Simulation summary

Compound & Symmetry & Functional & Direction-averaged hole mass m$_{h}$ (harmonic mean) [m_0] \\
\hline
GeSi$_{3}$O$_{8}$ & P3, no. 143 & PBEsol & 1.774 \\